Calculated properties

With r2SCAN+U, we obtain for tetragonal Ba1 Ca1 Mn2 O5 (P4/mmm) (T/K = 600) a 50% thermal conductivity accumulation frequency at 100 nm grain size of 144 cm^-1 and a 90% thermal conductivity accumulation frequency at 100 nm grain size of 318 cm^-1.